DFT results

At the r2SCAN+rVV10 with HSE06 band edges level, a cubic Laves phase ScNi2(110) contact to cubic CdF2(110) (remark: this method failed a lab check: a barrier's change between two metals on one substrate) shows an E_c − E_F at the interface of 0.120 eV and an E_F − E_v at the interface of 5.10 eV.

According to r2SCAN, rhombohedral yttrium scandate (YScO3) (R-3) has a bulk modulus of 165 GPa.